Crystal	Space group	Case	Method	Remark	Result
uncovered (0001) face of ruthenium	-	band of the C-O stretch of CO bonded to Ru (one mode per cell) at the reacting site after the step Ni(CO)4 → Ni(CO)3* + CO*, computational cell 1.0 nm² in area	rev-vdW-DF2	the product may have lower forms	mean bond length ⟨r⟩ of the stretching bonds 1.160 angstrom
shorted capacitor of tetragonal (P4mm) PbTiO$_{3}$ (001) on SrO-ended SrRuO$_{3}$(001) and under Pd(001)	-	film of 17 cation planes, TiO$_{2}$-terminated on both sides, cubic SrRuO$_{3}$ perovskite and fcc palladium adopting the film's in-plane lattice, abrupt single-domain model, polarized away from the top interface	HSE06 band edges on the r2SCAN+rVV10 line-up	this method missed its lab check; carriers spilled into the film in r2SCAN+rVV10, so barriers and fields reflect a pinned band edge, not the interface	E$_{C}$ − E$_{F}$ at the interface that the polarisation points away from 1.43 eV; electron barrier height for polarization directed toward the interface 0.11 eV; hole barrier height for polarization directed away from the interface 1.45 eV; hole barrier height for polarization directed toward the interface 2.77 eV
ZB GaAs	-	$\mathrm{Si_{As}}$–$\mathrm{Sn_{Ga}}$ center, most stable geometry for each charge state	r²SCAN	-	relaxation volume in charge state 0 9.8 Å3; formation energy sensitivity to equibiaxial tensile strain in the (001) plane for the defect with charge 0, ∂E$_{form}$/∂ε -51 meV/%; minimum ∂E$_{form}$/∂ε over orientations, uniaxial tension along [110] with lateral relaxation, charge state 0 -26 meV/%; strain sensitivity of the defect formation energy under [110] uniaxial tensile stress, signed maximum over orientations (q = 0) -24 meV/%
clean Ni(111) single-crystal surface	-	ordered monolayer of the phosphonic acid C8H19O3P (R-PO(OH)2 → RPO3* + H2, R = octyl), Γ = 3.85 molecules nm⁻², 1/cell	BEEF-vdW on rev-vdW-DF2 geometries	not checked against measurements	reaction energy per molecule relative to the uncoated surface and gas-phase molecules (negative = favorable) -0.41 eV; WF of the uncoated surface 5.28 eV
Si dangling bond with two Si and one O back bonds near the Si(001)/HfO$_{2}$ interface	-	0.6 Å into the Si from interface 2, the lower (001) face of Si against HfO2, total charge 0, reaction: Si-H → bare Si + H on a nearby anion	HISS	one path at one site in one model; the same calculation in HSE06 missed its lab check	forward activation energy 1.76 eV; energy of the transition state relative to the final state 0.25 eV; reaction energy, ΔE 1.51 eV
uncovered (111) face of copper	-	C atom (bonded to 2 H, N and C) of intact adsorbed AlH3(NEtMe2), adsorption density 1.14 nm⁻²	RPBE ΔSCF on r2SCAN+rVV10 geometries	its lab check passed, but had no case like this; at best metastable, as a reacted form is lower; the hole is probably overscreened in this small cell	C 1s BE (vs. E$_{F}$, one-point calibration to experiment) 286.28 eV
Si(110) with one Si-H bond per outermost atom, of which 4.8 per nm² are converted to Si-F	-	recoil ejection of F from the surface, fluorine at a depth of 0.01 Å from the slab's highest atom, attached through 1 F–Si bond, recoiling perpendicularly outward, 0 K, 1.25 nm² cell	r2SCAN molecular dynamics	this method missed its lab check on differences between elements' cohesive energies	energy threshold for recoil-induced ejection (E$_{thr}$) 7.01 eV; E$_{th}$(recoil)/E$_{removal}$(frozen atoms) 1.21
α-Ga$_{2}$O$_{3}$ (R-3c) with Al/(Al+Ga) = 3.12% (1.3×10²¹ cm⁻³)	-	periodic dopants in charge state q = 0, undoped lattice parameters from r2SCAN, w/o SOC	TASK on r2SCAN geometries	not checked against measurements	electron–dopant scattering potential (rms matrix element × cell volume) for states 0.70 Å⁻¹ apart and 1.31 eV from the band edge 31 eV Å³
C on Si's site near the interface of SiO2 on the polar faces of 4H-SiC	-	1.3 Å into the amorphous SiO2 from interface 2, the C face, (000-1), of 4H-SiC against SiO2, at a site bonded to 4 O	r²SCAN	one site in one model; a metastable level in HSE06; includes a wider rearrangement of the stack; involves a charge that breaks a bond of the interface's own; the same calculation in HSE06 missed its lab check	E$_{t}$ − E$_{v}$ (-1/-2), 4H-SiC 2.01 eV
gaseous Cu(nacnac)(C2H4)	-	name: (N,N'-dimethyl-2,4-pentanediiminato)(ethylene)copper	ωB97M-V//ωB97X-D3(BJ)	not checked against measurements	vertical IP 6.57 eV; AIE 6.43 eV
clean Rh(111) single-crystal surface	-	ordered monolayer of the alcohol C18H38O (R-OH → RO* + ½ H2, R = octadecyl), Γ = 5.36 molecules nm⁻², 1/cell	rev-vdW-DF2	this kind of calculation missed its lab check; such changes were mostly too negative	change in work function after coating (Δφ) -1.66 eV
wet-etch step in which aqueous H$_{3}$PO$_{4}$ and H$_{3}$O⁺ together break the Si-O bond of the SiGe oxide model Si(OH)$_{3}$-OGe(OH)$_{3}$	-	3 more waters included explicitly, 1 mol dm⁻³ etchant with its components already associated, proceeds associatively	ωB97M-V/SMD//B3LYP-D4	this method missed its lab check	Gibbs energy change ΔG for forming the prereaction complex from the separated reactants at 25 °C 24.8 kJ/mol; ΔG for forming the first intermediate, an adduct, from the separate reactants at 25 °C 45.6 kJ/mol; relative Gibbs energy of TS2 (hydrogen transfer, 25 °C, separated reactants as zero) 61.3 kJ/mol; relative free energy at 25 °C of the adduct formed as the second intermediate, with the sum of the isolated reactants set to zero 58.0 kJ/mol; Gibbs free energy change from the separated reactants to the product complex at 25 °C 25.7 kJ/mol
fluorine incorporated in place of oxygen in an amorphous Ga-Zn-O network (Ga-to-Zn ratio of 1 to 5)	-	O site originally coordinated by Ga (1.87 Å) and three Zn (2.02, 2.03 and 2.12 Å)	DD-PBE0	a learned potential made the glass; not checked against measurements; one site in one model; includes a lasting rearrangement of the glass	reaction energy ΔE for V_O (charge 0) + ½F$_{2}$ → filled site (charge +1) with E$_{F}$ at the conduction band minimum (negative if favourable) -4.59 eV; reaction energy ΔE for V_O (charge +2) + ½F$_{2}$ → filled site (charge +1) with E$_{F}$ at the conduction band minimum (negative if favourable) -5.52 eV
baddeleyite (ZrO$_{2}$)	-	$\mathrm{Si_{Zr}}$–$\mathrm{Sr_{Zr}}$ center, charge -1, spin 1/2, about C1 symmetry, nucleus: Sr with 8 O at 2.27 to 3.05 Å, part of the defect, 4.59 Å from the atom with the most spin	r2SCAN on HSE06 geometries	this charge is never the stable one	⁸⁷Sr quadrupole coupling e²Qq/h 94.3 MHz; N↑ − N↓ in the atom's Voronoi cell 0.007 electrons
trimethylsilylated α-cristobalite SiO$_{2}$(101) (2.4 OSiMe3/nm², 2.4 OH/nm²)	-	W atom (in a molecule with no bond to the surface; bonded to 4 N) of intact adsorbed W(NtBu)2(NMe2)2, adsorption density 0.61 nm⁻²	PBEsol ΔSCF on r2SCAN+rVV10 geometries	its lab check passed, but had no case like this; one of several forms of this termination; its calibration, in a metal, may not carry over; less sure for a transition metal in a compound	W 4f7/2 binding energy (referenced to the vacuum level of the adsorbate-free surface, calibrated to one measured line) 37.19 eV
a-In–Ga–Zn–O with cation ratio In:Ga:Zn = 2:1:2	-	In atom (bonded to 5 O; to 6 O without the defect; 2.44 Å from the defect) at an O vacancy (charge +2; the missing O was bonded to 2 In and 1 Ga; nearest metals Ga at 2.0 Å, In at 2.4 Å, In at 2.4 Å, Zn at 3.1 Å and Ga at 3.3 Å)	LAK on r2SCAN geometries	such values missed their lab check, which had only other elements; a learned potential made the glass	¹¹⁵In quadrupole coupling C_Q (eQV_zz/h) -251 MHz
otherwise uncovered (110) surface of AlSb	-	reaction Cl* + H* → HCl(g) (recombinative desorption) at two bonded surface atoms (Al-Cl and Sb-H), slab model with a 1.61 nm² lateral cell	RPBE//r2SCAN+rVV10	r2SCAN+rVV10 missed its lab check on barriers	reaction barrier 1.33 eV; backward barrier from the adsorbed products 0.15 eV; overall energy barrier including desorption (largest rise from any state to a later one) 1.33 eV
wurtzite AlN	No. 186	$\mathrm{B_{Al}}$–$\mathrm{Ge_{Al}}$ center, charge -1, Cs symmetry, atom: the defect's B, with 3 N as neighbours	r²SCAN	-	ω$_{E}$ (stiffest axis, all other atoms clamped) 1068 cm-1; middle principal Einstein frequency of the atom with the rest of the lattice held fixed 741 cm-1; single-atom vibrational frequency in the softest direction with all other atoms frozen 565 cm-1
amorphous-state HfF$_{4}$	-	ligand transfer F* + Ga(CH3)3 → CH3* + GaF(CH3)2, which hands CH3 to a top Hf atom (originally bonded to 6 F), periodic surface cell, 1.39 nm² in area	r2SCAN+rVV10	one site of one small amorphous model	length of the newly formed C-Hf bond in the product 2.17 angstrom
oxygen at an interstitial site near the junction of orthorhombic-phase Hf$_{0.5}$Zr$_{0.5}$O$_{2}$(100) and amorphous SiO$_{2}$	-	3.0 Å into the orthorhombic Hf0.5Zr0.5O2 from interface 2, bonded to 1 Hf + 2 Zr at charge +1, bonded to 1 Hf + 2 Zr at charge -2	HISS	one site in one model; includes a wider rearrangement of the stack; the defect moves or rebonds away from this site; its depth differs with its charge; the same calculation in HSE06 missed its lab check	trap energy above the o-Hf$_{0.5}$Zr$_{0.5}$O$_{2}$ valence band maximum, +1/0 transition 1.87 eV
amorphous In-Ga-Zn oxide (In:Ga:Zn = 1:4:1)	-	O atom (bonded to 2 In and 1 Ga; 3.67 Å from the defect) at interstitial H (charge -1; as a hydroxyl; nearest metals Ga at 2.5 Å, Ga at 2.7 Å, In at 2.7 Å, In at 2.7 Å and Zn at 2.8 Å)	r²SCAN	not checked against measurements; a learned potential made the glass; metals trap two of the electrons, and in HSE06 such forms are almost never as stable as charge +1; includes a lasting rearrangement of the glass; without the cell's charged background, about 0.2 eV higher per unit of positive charge; with the core hole its sign may differ	O 1s XPS binding energy shift (initial-state approximation) referenced to the mean of all O sites in the defect-free film 0.03 eV; O 1s BE shift (initial state only, same atom, defective minus pristine) 0.15 eV
dissociation of adsorbed SiHC(CH3)(NCH3)2 into adsorbed SiC(CH3)(NCH3)2 and H on Ni/Si-terminated NiSi(010) (b < a < c setting)	-	-	harmonic transition-state theory on RPBE//rev-vdW-DF2	the surface itself rearranges	base-10 logarithm of the forward reaction rate constant in s⁻¹ at 200 °C 8.5; base-10 logarithm of the forward reaction rate constant in s⁻¹ at 300 °C 9.3; base-10 logarithm of the forward reaction rate constant in s⁻¹ at 400 °C 9.9
α-Al2O3	R-3c	Zn on Al's site next to Zn on Al's site, charge +1, spin 3/2, about C1 symmetry	DD-PBE0 on HSE06 geometries	the ground state is unsure	summed spin population Σρ(Al) -0.05 electrons; summed spin population Σρ(O) 2.79 electrons; summed spin population Σρ(Zn) 0.26 electrons
Zr-O bond breaking by H$_{2}$O$_{2}$(aq), without O-O scission, in ZrO$_{2}$ modeled as a ZrF$_{3}$-OZr(OH)$_{3}$ cluster	-	pathway with the entering group first bound to the metal, at 1 M etchant with 3 more explicit waters	LC-ωPBE-D3(BJ)/SMD//B3LYP-D4	this method missed its lab check; includes the metal's uptake of water; the metal may hold too few waters; forms with a further bridge, which can be much lower, were left out	free energy of the Zr–O bond-breaking transition state TS4 relative to the isolated reactants at 25 °C -60.3 kJ/mol